Computed values

Crystal & System & Theory & Remark & log10(k/s⁻¹) from the adsorbed state at 300 °C & log10(k/s⁻¹) from the adsorbed state at 400 °C \\
\hline
α-cristobalite SiO$_{2}$(101) at a hydroxyl coverage of 4.9 nm⁻² (one OH per silanol Si) & reaction O-P(NMe2)2* + H2O → O-P(NMe2)(OH)* + HNMe2 (co-reactant's ligand exchange; following O-H* + P(NMe2)3 → O-P(NMe2)2* + HNMe2; the grafted P is bonded to one O of the surface), lateral cell size 1.63 nm² & transition-state theory on r2SCAN+rVV10 & this method missed its lab check on barriers; a higher saddle may lie on the way; a lower path may exist & -0.6 & 1.5 \\